First-principles data

Crystal & Space group & Functional & net magnetization [μB/atom] \\
\hline
Ca$_2$MnO$_3$ & Immm & BEEF-vdW & 0.58 \\